Calculations on the complex formed by Nb on the Zr site and N on the O site (Nb$_\text{Zr}$–N$_\text{O}$) in monoclinic zirconia [P2$_1$/c] (charge -1, spin 1/2, on the O site with 4 Zr at a mean 2.21 Å, about C1 symmetry, nucleus: Zr with 7 O at 2.05 to 2.28 Å, 3.43 Å from the atom with the most spin) with HSE06 (remark: hardly checked against measurements for such a metal; the isotropic part is numerically unsure by about 3 MHz; the isotropic part lacks core polarization) yield a ⁹¹Zr isotropic hyperfine coupling constant of -9.27 MHz.
Calculations on the surface reaction Si$_3$H$_8$_ad → SiH$_3$SiH$_2$SiH$_2$_ad + H_ad on Si-terminated MoSi$_2$(112) (tetragonal phase) in the presence of 8.1 coadsorbed Cl per nm² (1.24 nm² surface supercell) with rev-vdW-DF2 (remark: this method missed its lab check on clean surfaces' barriers; the surface itself rearranges; the layer has a lower arrangement that the search missed; the layer rearranges into a higher form than its reference, and a lower one may exist; may include a further rebuilding of the surface) yield an activation energy (E$_a$) relative to the adsorbed reactant state of 1.60 eV.
Calculations on interstitial H near the Al$_2$O$_3$/Si(001) interface (Δz = 3.7 Å into Si from interface 1 (top (001) face, Si against Al$_2$O$_3$), 2 Si bonded in the +1 state, 1 Si in the -1 state) with HSE06 (remark: one site in one model; its depth differs with its charge; this method missed its lab check) yield a (+1/0) charge transition level above the Si VBM of 0.75 eV, a separation of the Si conduction-band bottom from the +1/0 charge-state transition level, E$_{CBM}$ − ε of 0.38 eV, a defect level (+1/0) above E$_V$ of a-Al$_2$O$_3$ of 2.94 eV and a thermodynamic transition level (+1/0), energy below the conduction band minimum of amorphous Al$_2$O$_3$ of 2.49 eV.
Calculations on interstitial Fe (Fe$_\text{i}$) in boron nitride [F$\bar{4}$3m] (charge state -1, 1 unpaired electron) with HSE06 (remark: from a small supercell, whose images affect the defect strongly) yield a d(Fe–N) to the closest N atom of 1.69 Å, a bond-stretching force constant k between Fe and its nearest N neighbor of 38.0 eV/Å², a separation between the iron atom and each of its 2 nearest boron atoms of 1.81 Å, a force constant k of the Fe–B stretch (2 nearest B atoms) of 20.0 eV/Å², a distance between Fe and its 3rd closest B neighbor of 1.83 Å and a spring constant for stretching between iron and the 3rd closest boron atom of 14.9 eV/Å².
Calculations on an O atom (bonded to 1 In and 2 Ga; 2.91 Å from the defect) at an O vacancy holding two H (charge 0; as two H on metals; the missing O was bonded to 2 In and 2 Ga; nearest metals Ga at 2.2 Å, In at 2.3 Å, In at 2.4 Å, Ga at 2.5 Å and In at 3.4 Å) in amorphous In-Ga-Zn oxide (In:Ga:Zn = 2:3:1) with r²SCAN (remark: not checked against measurements; a learned potential made the glass; with the core hole its sign may differ) yield an initial-state oxygen 1s core-electron binding energy minus its mean value in the film without defects of 0.25 eV and an initial-state O 1s core-level binding energy shift relative to the same atom in the defect-free structure of 0.07 eV.
With PBEsol (partly with r²SCAN force constants) + T-matrix and Boltzmann transport, we obtain for Si on the Te site (Si$_\text{Te}$) in zinc telluride [F$\bar{4}$3m] (-2 charge state, 1 × 10²⁰ defects per cm³, excluding phonon scattering by free carriers) (remark: the same calculation in r2SCAN missed its lab check on dopants that give free carriers; the defect's scattering is probably a little low; the change in the bonds probably reaches beyond the atoms calculated) a lattice thermal conductivity at room temperature with defect scattering from force-constant changes only of 17.2 W m⁻¹ K⁻¹.
With HSE06 on r²SCAN geometries, we obtain for an O atom (neighbours Ga at 1.84 Å (which has 4 O), Ga at 1.86 Å (4 O), Ga at 1.87 Å (3 O); 2.72 Å from the defect) at interstitial H (charge -1; as H on metal; nearest metals Ga at 1.5 Å, Ga at 2.6 Å, Ga at 2.6 Å, Ga at 2.7 Å and Ga at 3.4 Å) in am-Ga$_2$O$_3$ (remark: such values missed their lab check; a learned potential made the glass; usually not the lowest form at this charge) a ¹⁷O NMR quadrupolar coupling parameter C_Q of 5.52 MHz and an electric field gradient asymmetry parameter of 0.21.
Calculations on the band of the rock of CH3 bonded to O (4 modes per cell) at the reacting site after the step O-Hf(OMe)3* → O-HfH(OMe)2* + H2C=O (earlier: Hf(OMe)4 monomer binds at O-H and loses OMe as MeOH) on α-cristobalite SiO2(101) with 4.9 single silanols per nm² (1.6 nm² cell) with r²SCAN+rVV10 (remark: such values missed their lab check in r2SCAN+rVV10; the product may have lower forms) yield an ω$_{harm}$ (intensity-weighted mean) of 1178 cm-1 and a harmonic frequency of the deuterated isotopologue (D replacing H) of 910 cm-1.
Calculations on Fe on Hf's site in HfSiO4 [I41/amd] (charge -2, spin 2, about D2d symmetry, nucleus: O with 1 Si at 1.60 Å and 1 Hf at 2.03 Å, 2.39 Å from the atom with the most spin, mean of 4 alike) with HSE06 yield a ¹⁷O Fermi contact term of -5.32 MHz, an anisotropic part b of the ¹⁷O hyperfine interaction (A∥ = a$_{iso}$ + 2b) of -1.47 MHz, a C$_Q$(¹⁷O) of -3.40 MHz, an asymmetry parameter η of 0.13, a Voronoi spin population of the atom of 0.026 electrons and a l = 0 projected spin population in the atom's PAW sphere of 0.002 electrons.
Calculations on the product complex for the gas-phase silylation reaction RhCl₃ + SiHCl₃ → Rh(SiCl₃)Cl₂ + HCl (singlet state) with ωB97X-D3(BJ) (remark: a ground state's spin is unsure) yield a ΔS with respect to the free reactants at 298 K and 1 bar of -156.3 J/(mol K).
With TASK, we obtain for Si on C's site near the interface of nitrided SiO2 on the polar faces of 4H-SiC (3.1 Å into the 4H-SiC from interface 2, the C face, (000-1), of 4H-SiC against nitrided SiO2, at a site bonded to 4 Si) (remark: one site in one model; not converged with the cell's size; a broken-symmetry spin state; the same calculation in HSE06 missed its lab check) a U_eff = E(q+1) + E(q−1) − 2E(q) at q = +1 of 0.53 eV.
Calculations on an ordered alloy with P on 1 of 16 Cu sites in Cu [Fm-3m] (neutral Cu15P cell of symmetry Im-3m, in tension along [110], other stresses relaxed) with r²SCAN yield a transverse strain ε_[001] under an applied tensile strain of 10% of -10.5 %.
Calculations on a Zn atom (bonded to 5 O; 3.79 Å from the defect) at an O vacancy holding one H (charge +1; as H on metal; the missing O was bonded to 3 In and 1 Ga; nearest metals Ga at 1.9 Å, In at 2.2 Å, In at 2.3 Å, In at 2.7 Å and Zn at 3.0 Å) in amorphous oxide with a metal composition of In:Ga:Zn = 3:1:2 with r²SCAN (remark: not checked against measurements; a learned potential made the glass; without the cell's charged background, about 0.2 eV higher per unit of positive charge; with the core hole its sign may differ) yield an initial-state zinc 1s core-electron binding energy minus its mean value in the film without defects of -0.12 eV and an initial-state Zn 1s core-level binding energy shift relative to the same atom in the defect-free structure of 0.02 eV.
Calculations on the complex formed by Al on the La site and Al on the La site (Al$_\text{La}$–Al$_\text{La}$) in hexagonal lanthanum oxide [P$\bar{3}$m1] (charge +1, spin 1/2, about C1 symmetry, nucleus: La with 7 O at 2.35 to 2.81 Å, 2.81 Å from the atom with the most spin, mean of 2 alike) with HSE06 (remark: the isotropic part lacks core polarization) yield an A$_{iso}$(¹³⁹La) of -11.1 MHz and a ¹³⁹La dipolar hyperfine term A$_{dip}$ (A∥ = A$_{iso}$ + 2A_dip) of -1.06 MHz.
Calculations on the reaction CH3OH* → CH2OH* + H* on Ru(10-15) precovered with 1.8 (EtCp) per nm² (1.69 nm² cell) with RPBE//rev-vdW-DF2 (remark: any barrier to entering the layer is left out) yield a transition-state energy relative to the gas-phase reactant of 0.75 eV.
With rev-vdW-DF2, we obtain for a 5-layer stack of WS2 in AbA BcB CaC AcA CbC stacking (sites lettered from the bottom, anions in capitals) (remark: not checked against measurements; this method probably binds layers somewhat too strongly) a layer-layer binding energy per vdW interface of 22.63 meV/Å^2.
With optB88-vdW on rev-vdW-DF2 geometries, we obtain for an ordered monolayer of the thiol C2H6S (R-SH → RS* + ½ H2, R = ethyl) on Ir(111) (clean surface) (coverage 3.93 molecules nm⁻², 1 per surface cell) (remark: not checked against measurements; a thicker slab probably binds a little more strongly) a reaction energy per molecule relative to the uncoated surface and gas-phase molecules (negative = favorable) of -1.81 eV.
Calculations on SiHCl$_3$ on Si-terminated Mo$_3$Si(110) with 7.4 Br atoms per nm² preadsorbed (1.35 nm² surface supercell) with optB88-vdW//rev-vdW-DF2 (remark: the same calculation in rev-vdW-DF2 missed its lab check on clean surfaces) yield a surface binding energy of the adsorbate, E$_b$ (negative if bound) of -0.44 eV.
With HSE06, we obtain for the complex formed by a vacant Ga site and an As-on-Ga antisite defect (Va$_\text{Ga}$–As$_\text{Ga}$) in zinc-blende gallium arsenide (charge 0, spin 1/2, about C1 symmetry, nucleus: As with 4 As at 2.48 Å, part of the defect, 4.67 Å from the atom with the most spin) (remark: probably depends on the cell's size; rough, as it's sensitive to the k-mesh; the isotropic part lacks core polarization; in a test radical the isotropic part was over 25% off the all-electron value) a ⁷⁵As isotropic hyperfine coupling constant a$_{iso}$ of -9.51 MHz and a ⁷⁵As anisotropic hyperfine constant b (A∥ = a + 2b) of 0.28 MHz.
Calculations on gaseous NbCl5(NCMe) (name: (acetonitrile)pentachloroniobium) with binary-encounter-Bethe (BEB) theory on G0W0 levels//ωB97X-D3(BJ) (remark: not checked against measurements) yield an electron-impact total ionization cross section (TICS) at 12 eV of 0.919 Å², an electron-impact total ionization cross section (TICS) at 15 eV of 4.81 Å², an electron-impact total ionization cross section (TICS) at 20 eV of 11.8 Å², an electron-impact total ionization cross section (TICS) at 30 eV of 21.0 Å², an electron-impact total ionization cross section (TICS) at 50 eV of 28.0 Å² and an electron-impact total ionization cross section (TICS) at 70 eV of 29.1 Å².
With HSE06+D3(BJ), we obtain for the oxygen interstitial (O_i) in the vicinity of the monolayer WS$_2$/a-HfO$_2$ interface (0.1 Å into the monolayer WS2 from interface 1, bonded to 1 S at charge 0, bonded to 1 H + 1 Hf at charge -2) (remark: one site in one model; the defect moves or rebonds away from this site) a net spin magnetic moment in charge state -2 of 0.00 μ_B, a d(O–H), shortest bond of the O atom, q = -2 of 0.994 Å and an intrinsic atomic orbital charge, O atom, q = -2 of -0.83 e.
Calculations on the complex formed by Ta on the Hf site and Lu on the Hf site (Ta$_\text{Hf}$–Lu$_\text{Hf}$) in monoclinic hafnium oxide (charge +1, spin 1/2, about C1 symmetry, nucleus: Hf with 7 O at 2.06 to 2.18 Å, 2.16 Å from the atom with the most spin) with HSE06 (remark: the isotropic part lacks core polarization) yield an isotropic component of the ¹⁷⁷Hf hyperfine tensor of -16.8 MHz and a ¹⁷⁷Hf dipolar HFC A$_{dip}$ (A∥ = A$_{iso}$ + 2A_dip) of -0.72 MHz.
Calculations on the recoil ejection of OH from the surface of rearranged form of amorphous Al2O3 with OH (kick along the outward normal to the group OH as a whole, which has 1 O-Al bond to the surface and whose O lies 0.41 Å below the highest atom, 1.11 nm² cell at 0 K) with r²SCAN molecular dynamics (remark: not checked against measurements; a learned potential made the glass; the threshold for a recoil of one of its atoms alone could be quite different) yield a min. recoil energy required for ejection of 7.47 eV and a threshold recoil energy normalized to the frozen-atom removal energy of 1.20.
Calculations on (Be, Ti)-codoped GaN in the rocksalt structure (12.5% and 12.5% of cation sites, respectively) (fully relaxed, single Ga$_{36}$Be$_6$Ti$_6$N$_{48}$ SQS) with r²SCAN+rVV10 yield a mean net Bader charge of Ga of 1.75 e, a mean net Bader charge of Ti of 2.08 e, a mean net Bader charge of Be of 1.73 e and a mean net Bader charge of N of -1.79 e.
With HSE06 on r²SCAN+rVV10 geometries, we obtain for zb-ZnO:Mn with Mn on 8.33% of cation sites (fully relaxed, single Zn$_{44}$Mn$_4$O$_{48}$ SQS) (remark: this method missed its lab check; a structure has almost no gap, so the k-mesh may be too coarse) a calculated bandgap energy (counting any defect levels) of 1.4 eV.
With LDA on r²SCAN+rVV10 geometries, we obtain for a short-circuited RuO$_2$(100)/Hf$_{0.5}$Zr$_{0.5}$O$_2$(001)/RuO$_2$(100) capacitor with a polar Pca2_1 film and O-terminated electrodes (8 cation planes thick, ordered alloy, rutile RuO2 strained to fit the film, abrupt single-domain model, polarization counted from cubic fluorite, polarized from bottom to top, with one O moved from the film's outermost layer into the electrode at the top interface, one per 79 Å², neutral cell) (remark: the same calculation in r2SCAN+rVV10 missed its lab check; the film became distorted at an interface) a reaction energy for oxygen transfer from the film into the electrode of 4.78 eV.
With TASK on r²SCAN geometries, we obtain for InSb:Ge (F-43m, N_Ge = 4.5×10²⁰ cm⁻³, 3.12% of In sites) (ordered neutral dopants, r2SCAN+rVV10 lattice parameters of the pristine host, spin-orbit coupling neglected) (remark: not checked against measurements) an E$_V$(doped) − E$_V$(undoped) with the host cores aligned of -0.032 eV, a remaining spectral weight at the top of the valence band of 99 %, a fraction of the valence band edge state on germanium of 0.3 %, a doping-induced conduction band edge shift (aligned at the host cores) of -0.256 eV, a band-unfolding weight of the CBM state of 79 % and a fraction of the conduction band edge state on germanium of 6.5 %.
With DD-PBE0 on HSE06 geometries, we obtain for Be on C's site next to S on C's site in C [Fd-3m] (charge -1, spin 1/2, about Cs symmetry, nucleus: Be with 3 C at 1.61 Å and 1 S at 1.76 Å, part of the defect, 1.76 Å from the atom with the most spin) an A$_{iso}$(⁹Be) of 1.31 MHz, a ⁹Be anisotropic hyperfine parameter b (A∥ = a + 2b) of -0.34 MHz, a ⁹Be quadrupole coupling constant of 1.75 MHz and a Voronoi spin population of the atom of 0.005 electrons.
With r²SCAN, we obtain for diffusion of the interstitial N along the coincidence interface of Al-terminated θ-CuAl2(001) with N-terminated WC-type TaN(0001) (3:15 heterointerface supercell, azimuthal angle 15°, misfit strain of 0.1% and -3.7% accommodated in TaN) (remark: this method missed its lab check; an idealized interface; some host atoms leave their sites in the lowest form) an E$_{segr}$ vs the same defect in bulk CuAl$_2$ (<0 = bound) of -0.21 eV.
With PBEsol on r²SCAN+rVV10 geometries, we obtain for a free-standing (112) slab of tetragonal (P42/nmc) Hf$_{0.5}$Zr$_{0.5}$O$_2$ with 8 cation layers (indices based on a 3.6 × 3.6 × 5.2 Å unit cell, layered Hf/Zr ordering, 1 adsorbed HCl per face, 37 Å² surface cell) (remark: not checked against measurements; it may have no barrier to the lower form; rough, as the bare film leaves this phase; only metastable) an average adsorption energy E$_{ads}$ per HCl molecule, referenced to the clean slab (negative if favourable) of -1.976 eV.
Calculations on one triplet O2 molecule in Sc$_2$O$_3$ in non-crystalline form (most stable location in one simulation box, center-to-nearest-atom distance in undisturbed glass: 2.32 Å, shortest contact: O···Sc 2.38 Å) with PBE0-D3(BJ) on r²SCAN+rVV10 geometries (remark: not checked against measurements; a learned potential made the glass; the search can miss sites where the gas takes an electron or reacts; the gas is partly an ion, which semilocal DFT favours; some of the gas's spin passes to the glass) yield a gas insertion energy E$_{ins}$ (w.r.t. the free gas, negative for binding) of 1.11 eV.
With r²SCAN, we obtain for the complex formed by P on the C site and Mg on the Si site (P$_\text{C}$–Mg$_\text{Si}$) in 4H-silicon carbide (on the quasi-cubic site of C and the quasi-cubic site of Si, net spin 1 μB at charge 0 and 0 μB at charge -1) (remark: such energies were too low in their lab check) an E$_{em}$ for electron capture at q = 0 (vertical, if radiative) of 1.70 eV, a vertical absorption energy for exciting an electron from the defect at charge -1 to the conduction band of 2.23 eV, a vertical emission energy for radiative capture of a hole by the defect in charge state -1 of 0.38 eV and a vertical valence-band-to-defect transition energy, initial charge 0 of 0.91 eV.